Q: What does LDA + Kubo-Greenwood on PBEsol geometries give for N atoms randomly occupying interstitial sites in Co in P63/mmc (3.1 defects per 100 lattice sites, initialized ferromagnetically, no phonons, orientationally averaged) (remark: not checked against measurements)?
A: The residual electrical resistivity of the up-spin subband alone (initial moments taken as spin up) is 44 uOhm cm and the ρ_0↓ (↓ = spin antiparallel to the starting moments) is 48 uOhm cm.

Q: What does rev-vdW-DF2//r²SCAN+rVV10 give for MoCl5 adsorbed on a full inhibitor layer of hexafluoroacetylacetone (enol) (bound by Hhfac → C5HO2F6* + ½ H2; 2.0 per nm²) on clean W(110) surface (cell footprint 1.48 nm²) (remark: not checked against measurements)?
A: The molecular ΔE_ads (negative for binding) is -2.39 eV.

Q: What does rev-vdW-DF2 give for the dissociation of adsorbed NH2 into adsorbed NH and H on Rh(211) (remark: not checked against measurements)?
A: The surface reaction energy ΔE, each adsorbate in its own cell is 0.19 eV.

Q: What does ωB97M-V//ωB97X-D3(BJ) give for the gas-phase dissociation TeH(vinyl)⁺ → Te(vinyl) + H⁺ (remark: not checked against measurements)?
A: The 0 K dissociation energy is 7.91 eV.